Q: What does r2SCAN, against HSE06's band edges give for a Ga substitutional on Si (GaSi) in SiO2 (Ibam)?
A: The acceptor energy level EA measured from the top of the valence band is 2.54 eV, the distance of the deepest charge transition level from the closer band edge is 2.54 eV, the peak emission energy Eem of the defect is 3.65 eV and the defect capture barrier Eb (classical) is 2.31 eV.